Calculated properties

DFT (r2SCAN) gives Ta2Zn3Al14Ge (space group P21/m) a compression modulus of 107 GPa.
Meep, on r²SCAN gives ReFeB (space group Pnma) a dense L/S contrast of the mask of 94.9 % and a mask-induced best-focus difference between two pitches of 6.6 nm.
Boltzmann equation in the hybrid HSE06+D3 predicts that ordered W0.5Mo0.5S2 (space group P-6m2) (temperature: 300) has an average κL at 300 K (HSE06, BTE) of 110.36 W/m·K, a lowest directional lattice thermal conductivity at 300 K from the Boltzmann transport equation with HSE06 of 4.19 W/m·K, an anisotropy factor κ_lat(max)/κ_lat(min) at T = 300 K from the BTE with the HSE06 hybrid functional of 39.02, a mean ratio of phonon linewidth to phonon frequency at 300 K from the Boltzmann equation with HSE06 force constants of 0.13 % and a coherence fraction κC/κL at 300 K (HSE06, BTE) of 0.04 %.
r²SCAN+rVV10 predicts that LiTi2Te4 (space group P-3m1) has a compression modulus of 36 GPa.